First-principles data

ZrNi2Si2 on a Ge(100) substrate
functional: r²SCAN with HSE06 band edges
remark: this method failed its lab check
electron barrier: 0.56 eV
hole barrier: 0.09 eV

HoMg(110) (Pm-3m) on top of AlN(11-20) (P63mc)
functional: r²SCAN+rVV10 with HSE06 band edges
remark: this method failed a lab check: a barrier's change between two metals on one substrate; 4f levels left out
electron barrier: 2.32 eV
hole barrier: 3.32 eV

NbRh on a 4H-SiC(000-1) substrate
functional: r²SCAN with HSE06 band edges
remark: this method failed its lab check
electron barrier: 1.33 eV
hole barrier: 1.80 eV

I4/mcm CoSn2(101) on P21/c As2Se3(010)
functional: r²SCAN+rVV10 with HSE06 band edges
remark: this method failed a lab check: a barrier's change between two metals on one substrate
electron barrier: 0.97 eV
hole barrier: 0.99 eV

Os on β-Ga2O3(001)
functional: r²SCAN with HSE06 band edges
remark: this method failed its lab check
electron barrier: 1.22 eV
hole barrier: 2.97 eV

W_Ti at the C49-TiSi2(010)/Si0.5Ge0.5(001) interface, 2D concentration of 1.62×10¹⁴ atoms per cm²
functional: HSE06
remark: an idealized interface; the same calculation in r2SCAN failed its lab check
electron barrier: 0.47 eV
hole barrier: 0.46 eV

MoTe2(001) (P21/m) on top of CsH(110) (Fm-3m)
functional: r²SCAN+rVV10 with HSE06 band edges
remark: this method failed a lab check: a barrier's change between two metals on one substrate
electron barrier: 2.76 eV
hole barrier: 0.46 eV

MoSi2(001) (I4/mmm) on top of SrSiO3(11-1) (C2/c)
functional: r²SCAN+rVV10 with HSE06 band edges
remark: this method failed a lab check: a barrier's change between two metals on one substrate
electron barrier: 1.55 eV
hole barrier: 4.90 eV

Tl(0001) on BaF2(111) (fluorite structure)
functional: r²SCAN+rVV10 with HSE06 band edges
electron barrier: 3.00 eV

Nb on CdSe(0001)
functional: r²SCAN with HSE06 band edges
remark: this method failed a lab check: a barrier's change between two contacts on one III–V crystal; this method failed a lab check: a barrier's change between two nitrides or other such compounds on Si or Ge
electron barrier: -0.38 eV
hole barrier: 1.79 eV

YGa2(0001) (P6/mmm) on top of NdCuS2(001) (P21/c)
functional: r²SCAN+rVV10 with HSE06 band edges
remark: this method failed a lab check: a barrier's change between two metals on one substrate; 4f levels left out
electron barrier: 0.59 eV
hole barrier: 1.48 eV

Ni(001) on top of La-ended La2SiO5(010)
functional: r²SCAN+rVV10 with HSE06 band edges
electron barrier: 2.47 eV

CuAu3(111) (Pm-3m) on top of SrMg2Sb2(0001) (P-3m1)
functional: r²SCAN+rVV10 with HSE06 band edges
remark: this method failed a lab check: a barrier's change between two metals on one substrate
electron barrier: 0.77 eV
hole barrier: 0.52 eV

HfSn on Si(001)
functional: r²SCAN with HSE06 band edges
remark: this method failed its lab check
electron barrier: 0.34 eV
hole barrier: 0.78 eV

SrSn2As2(0001) (R-3m) on top of NdRhO3(011) (Pnma)
functional: r²SCAN+rVV10 with HSE06 band edges
remark: this method failed a lab check: a barrier's change between two metals on one substrate; 4f levels left out
electron barrier: 0.97 eV
hole barrier: 1.29 eV

AuIn2 on a Si(110) substrate
functional: r²SCAN with HSE06 band edges
remark: this method failed its lab check
electron barrier: 0.69 eV
hole barrier: 0.43 eV